Task: estimate the PBE+D3(BJ) result for a sheet of GaScO3 [P3m1] (4 layers).
Answer: mean nearest-neighbour (NN) spacing 1.917 Å, thickness excluding van der Waals radii 25.03 Å and average layer-to-layer distance 6.841 Å

Q: What does PBEsol give for the (10-10) surface of tungsten mononitride [P63mc, hexagonal] (5.0 Å film)?
A: The mean nearest-neighbour (NN) spacing is 1.906 Å, the height difference between the highest and lowest nuclei in the film is 3.464 Å and the shortest interatomic distance is 1.906 Å.

Task: estimate the PBE result for the (11-20) surface of Al2 Ca1 Si2 [P-3m1, trigonal] (8.3 Å film).
Answer: mean nearest-neighbour (NN) spacing 2.582 Å, height difference between the highest and lowest nuclei in the film 6.570 Å and shortest interatomic distance 2.454 Å

Q: What does PBEsol give for the (110) surface of Cs1 Rb3 [Fm-3m, cubic] (12.0 Å film)?
A: The mean nearest-neighbour (NN) spacing is 4.849 Å, the height difference between the highest and lowest nuclei in the film is 8.530 Å and the shortest interatomic distance is 4.826 Å.

Q: What does PBEsol give for the (010) surface of Al2 Nb1 Ru3 [Cmmm, orthorhombic] (12.7 Å film)?
A: The mean nearest-neighbour (NN) spacing is 2.597 Å, the height difference between the highest and lowest nuclei in the film is 10.63 Å and the shortest interatomic distance is 2.572 Å.

Q: What does PBE give for the (11-20) surface of EuGe2-type calcium disilicide (7.8 Å film)?
A: The mean nearest-neighbour (NN) spacing is 2.649 Å, the height difference between the highest and lowest nuclei in the film is 6.357 Å and the shortest interatomic distance is 2.326 Å.

Task: estimate the PBEsol result for the (110) surface of D03 TaW3 (6.7 Å film).
Answer: mean nearest-neighbour (NN) spacing 2.700 Å, height difference between the highest and lowest nuclei in the film 4.546 Å and shortest interatomic distance 2.680 Å

Task: estimate the PBEsol result for the (11-20) surface of MgGePAs [R3m] (4.0 Å film).
Answer: mean nearest-neighbour (NN) spacing 2.348 Å, height difference between the highest and lowest nuclei in the film 3.072 Å and shortest interatomic distance 2.250 Å

Task: estimate the PBE result for the (100) surface of ZrTiO4 [I-4m2] (3.9 Å film).
Answer: mean nearest-neighbour (NN) spacing 1.910 Å, height difference between the highest and lowest nuclei in the film 3.302 Å and shortest interatomic distance 1.797 Å

Q: What does PBEsol give for the (010) surface of Cu2 Ni1 Pt1 [Cm, monoclinic] (5.3 Å film)?
A: The mean nearest-neighbour (NN) spacing is 2.448 Å, the height difference between the highest and lowest nuclei in the film is 3.834 Å and the shortest interatomic distance is 2.434 Å.

Q: What does PBE give for the (110) surface of face-centered cubic cobalt (15.0 Å film)?
A: The mean nearest-neighbour (NN) spacing is 2.431 Å, the height difference between the highest and lowest nuclei in the film is 13.44 Å and the shortest interatomic distance is 2.364 Å.

Task: estimate the PBEsol result for the (100) surface of Co1 Fe1 [Cmmm, orthorhombic] (6.9 Å film).
Answer: mean nearest-neighbour (NN) spacing 2.363 Å, height difference between the highest and lowest nuclei in the film 5.504 Å and shortest interatomic distance 2.339 Å

Task: estimate the PBE+D3(BJ) result for a two-dimensional crystal of Se4 Sn1 Ti1 [P21/m, monoclinic] (1 layer).
Answer: mean nearest-neighbour (NN) spacing 2.587 Å, thickness excluding van der Waals radii 3.259 Å, lattice constant a 3.679 Å and lattice parameter b 12.82 Å

Q: What does r2SCAN+rVV10 give for a two-dimensional crystal of Pt1 Te1 [R-3m, rhombohedral] (2 layers)?
A: The mean nearest-neighbour (NN) spacing is 2.603 Å, the thickness excluding van der Waals radii is 10.76 Å and the average layer-to-layer distance is 6.770 Å.

Task: estimate the PBEsol result for the (001) surface of Nb1 P1 S1 [Immm, orthorhombic] (11.9 Å film).
Answer: mean nearest-neighbour (NN) spacing 2.436 Å, height difference between the highest and lowest nuclei in the film 10.62 Å and shortest interatomic distance 2.245 Å

Q: What does PBE give for the (110) surface of Li2PdAl [F-43m] (8.6 Å film)?
A: The mean nearest-neighbour (NN) spacing is 2.555 Å, the height difference between the highest and lowest nuclei in the film is 6.774 Å and the shortest interatomic distance is 2.478 Å.

Task: estimate the PBEsol result for the (11-20) surface of Ag1 Cd1 [P-6m2, hexagonal] (6.0 Å film).
Answer: mean nearest-neighbour (NN) spacing 2.803 Å, height difference between the highest and lowest nuclei in the film 4.529 Å and shortest interatomic distance 2.794 Å

Q: What does PBEsol give for the (110) surface of RuNiGe2 [P4/mmm] (8.5 Å film)?
A: The mean nearest-neighbour (NN) spacing is 2.497 Å, the height difference between the highest and lowest nuclei in the film is 6.641 Å and the shortest interatomic distance is 2.410 Å.

Task: estimate the PBEsol result for the (10-10) surface of C1 Ge1 Sn2 [P63mc, hexagonal] (10.1 Å film).
Answer: mean nearest-neighbour (NN) spacing 2.308 Å, height difference between the highest and lowest nuclei in the film 10.28 Å and shortest interatomic distance 2.112 Å

Q: What does LDA give for the (10-11) surface of Cu1 Pt1 [R-3m, rhombohedral] (6.9 Å film)?
A: The mean nearest-neighbour (NN) spacing is 2.480 Å, the height difference between the highest and lowest nuclei in the film is 6.009 Å and the shortest interatomic distance is 2.401 Å.

Q: What does PBEsol give for the (001) surface of Co1 Pt1 [Pmma, orthorhombic] (13.7 Å film)?
A: The mean nearest-neighbour (NN) spacing is 2.569 Å, the height difference between the highest and lowest nuclei in the film is 11.88 Å and the shortest interatomic distance is 2.524 Å.

Q: What does PBE give for the (010) surface of Ti2N2O [Cmc21] (6.1 Å film)?
A: The mean nearest-neighbour (NN) spacing is 1.809 Å, the height difference between the highest and lowest nuclei in the film is 5.856 Å and the shortest interatomic distance is 1.762 Å.

Q: What does PBEsol give for the (010) surface of PdSeS [Pca21] (11.4 Å film)?
A: The mean nearest-neighbour (NN) spacing is 2.267 Å, the height difference between the highest and lowest nuclei in the film is 10.31 Å and the shortest interatomic distance is 2.232 Å.

Task: estimate the PBEsol result for the (001) surface of Ge1 O4 Si1 [P21, monoclinic] (7.0 Å film).
Answer: mean nearest-neighbour (NN) spacing 1.627 Å, height difference between the highest and lowest nuclei in the film 6.554 Å and shortest interatomic distance 1.621 Å

Task: estimate the PBE+D3(BJ) result for a two-dimensional crystal of Sb2 Se1 Te2 [R3m, rhombohedral] (2 layers).
Answer: mean nearest-neighbour (NN) spacing 2.946 Å, thickness excluding van der Waals radii 17.04 Å and average layer-to-layer distance 9.785 Å

Q: What does PBE+D3(BJ) give for a two-dimensional crystal of Bi1 Sb3 Se2 Te4 [Cm, monoclinic] (1 layer)?
A: The mean nearest-neighbour (NN) spacing is 2.975 Å, the thickness excluding van der Waals radii is 7.149 Å, the lattice constant a is 4.180 Å and the lattice parameter b is 7.253 Å.

Task: estimate the r²SCAN result for the (100) surface of Ag1 Cs1 F3 [I4/mcm, tetragonal] (6.3 Å film).
Answer: mean nearest-neighbour (NN) spacing 2.226 Å, height difference between the highest and lowest nuclei in the film 5.680 Å and shortest interatomic distance 2.002 Å

Task: estimate the PBE result for the (010) surface of Ba2 Bi1 In1 [Amm2, orthorhombic] (5.3 Å film).
Answer: mean nearest-neighbour (NN) spacing 3.296 Å, height difference between the highest and lowest nuclei in the film 3.307 Å and shortest interatomic distance 3.100 Å

Q: What does PBEsol give for the (001) surface of gallium niobate [C2/m, monoclinic] (18.9 Å film)?
A: The mean nearest-neighbour (NN) spacing is 1.885 Å, the height difference between the highest and lowest nuclei in the film is 17.28 Å and the shortest interatomic distance is 1.791 Å.

Q: What does PBE give for the (001) surface of cubic dititanium carbide (8.6 Å film)?
A: The mean nearest-neighbour (NN) spacing is 2.088 Å, the height difference between the highest and lowest nuclei in the film is 6.643 Å and the shortest interatomic distance is 2.075 Å.

Task: estimate the PBEsol result for the (11-20) surface of Al1 Ga1 P2 [R3m, rhombohedral] (7.7 Å film).
Answer: mean nearest-neighbour (NN) spacing 2.332 Å, height difference between the highest and lowest nuclei in the film 6.239 Å and shortest interatomic distance 2.319 Å

Task: estimate the PBEsol result for the (11-20) surface of N2 Nb1 V1 [P-6m2, hexagonal] (7.1 Å film).
Answer: mean nearest-neighbour (NN) spacing 2.017 Å, height difference between the highest and lowest nuclei in the film 5.678 Å and shortest interatomic distance 1.895 Å